First-principles data

| Formula | Symmetry | Method | Energy of formation [eV per atom] |
|---|---|---|---|
| FePd₂ | I4/mmm | r²SCAN | -0.16 |
| Y4ScIn2 | R-3m | r²SCAN | -0.33 |
| SrPbZn2F8 | I-4 | r²SCAN | -2.98 |
| Ba2IrPdN | P4/mmm | r2SCAN+rVV10 | -0.61 |
| La₃YIr₂ | C2/m | r²SCAN | -0.69 |
| In3Sn3Se8 | R-3m | r2SCAN+rVV10 | -0.47 |
| Rb₂TeI₄Br₂ | C2/m | r2SCAN+rVV10 | -0.98 |
| WPt₂Zn | P4/mmm | r²SCAN | -0.41 |
| NdCrO₄Cl | C2/m | r²SCAN | -2.53 |
| Sc₈Fe₂Ga | C2/m | r²SCAN | -0.05 |
| ZrNi₄Pt | F4̄3m | r²SCAN | -0.51 |
| LiBa₂AgH₆ | Fm3̄m | r²SCAN | -0.47 |